DFT results

low-cristobalite SiO₂(101) carrying 4.9 single silanol (≡Si–OH) sites per nm², etch step (*O)3Si(OCH3) + H2O(g) → (*O)2Si(OCH3)(OH) + *OH (H2O breaking the Si-O back bond), simulation cell of 1.63 nm² | r2SCAN+rVV10 (remark: charges from the smooth valence density) | AIM atomic charge of the reacting Si at the TS geometry: 3.24 e | AIM atomic charge of the reacting H at the TS geometry: 0.68 e